formula	system	theory	remark	result
clean (111) surface of copper	Br atom (in BBr2; bonded to B, and to Cu of the surface) of reacted BBr3 (split into BBr2 (on Cu) and Br (on Cu)), adsorption density 1.14 nm⁻²	r2SCAN ΔSCF on r2SCAN+rVV10 geometries	not checked against measurements; other products may be lower	core-level Br 3d5/2 binding-energy shift (relative to Br bonded to B in gaseous BBr3, after adding the adsorbate-free surface's work function) -2.61 eV; initial-state part of the Br 3d5/2 shift (relative to Br bonded to B in gaseous BBr3, after adding the adsorbate-free surface's work function) 0.37 eV; final-state (screening) part of the Br 3d5/2 shift (relative to Br bonded to B in gaseous BBr3, after adding the adsorbate-free surface's work function) -2.98 eV
β-Si3N4(0001) termination carrying 6.0 NH2 + 6.0 NH per nm²	Br atom (bonded to Br) of intact adsorbed Br2, adsorption density 0.67 nm⁻²	HSE06 ΔSCF on r2SCAN+rVV10 geometries	not checked against measurements; less sure, as electrons probably drifted into a level that the hole pulls down	core-level Br 3d5/2 binding-energy shift (relative to Br bonded to Br in gaseous Br2) -4.67 eV
clean (0001) surface of ruthenium	Br atom (bonded to 3 Ru of the surface; one of 3 alike) of reacted SiBr4 (split into BrSi (on Ru) and 3 × Br (on Ru)), adsorption density 0.99 nm⁻²	RPBE ΔSCF on r2SCAN+rVV10 geometries	not checked against measurements; other products may be lower	core-level Br 3d5/2 binding-energy shift (relative to Br bonded to Si in gaseous SiBr4, after adding the adsorbate-free surface's work function) -2.21 eV
Mo(110) with one threefold-site O atom per two top-layer Mo atoms (2×1 periodicity)	Br atom (bonded to Hf) of intact adsorbed HfBr4, adsorption density 0.89 nm⁻²	RPBE ΔSCF on r2SCAN+rVV10 geometries	not checked against measurements; partly dissociated, with a bond stretched by over 18%	core-level Br 3d5/2 binding-energy shift (relative to Br bonded to Hf in gaseous HfBr4, after adding the adsorbate-free surface's work function) -2.10 eV
a-HfO2 (6.7 OH/nm²)	Br atom (bonded to Hf, and to Hf of the surface) of intact adsorbed HfBr4, adsorption density 0.84 nm⁻²	HSE06 ΔSCF on r2SCAN+rVV10 geometries	not checked against measurements; one small patch, and a learned potential made the glass	core-level Br 3d5/2 binding-energy shift (relative to Br bonded to Hf in gaseous HfBr4) -2.85 eV
bare (001) surface of C54-TiSi2	Br atom (bonded to H, and to Ti of the surface) of intact adsorbed HBr, adsorption density 0.64 nm⁻²	PBEsol ΔSCF on r2SCAN+rVV10 geometries	not checked against measurements; the thin slab distorts; the surface is metastable, as it has a lower form; at best metastable, as a reacted form is lower	core-level Br 3d5/2 binding-energy shift (relative to Br bonded to H in gaseous HBr, after adding the adsorbate-free surface's work function) -2.47 eV
H/Si0.5Ge0.5(100)-(2×1) with two H per dimer, one on each atom	Br atom (bonded to Ge of the surface) of reacted Br2 (split into Br (on Ge) and Br (on Si)), adsorption density 0.82 nm⁻²	r2SCAN ΔSCF on r2SCAN+rVV10 geometries	not checked against measurements; one random arrangement of the alloy; other products may be lower	core-level Br 3d5/2 binding-energy shift (relative to Br bonded to Br in gaseous Br2) -3.94 eV; initial-state part of the Br 3d5/2 shift (relative to Br bonded to Br in gaseous Br2) -1.64 eV; final-state (screening) part of the Br 3d5/2 shift (relative to Br bonded to Br in gaseous Br2) -2.30 eV
dried amorphous SiO2, with strained, exposed Si and 1.4 free OH per nm²	Br atom (in Br3Hf; bonded to Hf; one of 2 alike) of reacted HfBr4 (split into Br3Hf (on O and Si) and Br (on Si)), coverage 0.69 per nm²	PBEsol ΔSCF on r2SCAN+rVV10 geometries	not checked against measurements; one small patch, and a learned potential made the glass; the surface is metastable, as it has a lower form; other products may be lower	core-level Br 3d5/2 binding-energy shift (relative to Br bonded to Hf in gaseous HfBr4) -1.68 eV